We ran DD-RSH-CAM with spin-orbit coupling on ordered Hg0.2Cd0.8S (space group R3m, rhombohedral) and found that its calculated DD-RSH-CAM minimum direct gap minus fundamental gap is 0.00 eV.

We ran DD-RSH-CAM with spin-orbit coupling on MgAg2SiSe4 (space group I-42m, tetragonal) and found that its calculated DD-RSH-CAM minimum direct gap minus fundamental gap is 0.00 eV.